First-principles data

VGe<sub>3</sub>S<sub>8</sub> [Immm, no. 71]; r2SCAN+D3(BJ) (remark: not the ground state; doubtful); heat of formation -0.4 eV/atom
RuNiMgGa [F-43m, no. 216], cell parameters taken from RuNiZnGa; rVV10; calculated E<sub>gap</sub> 0.0 eV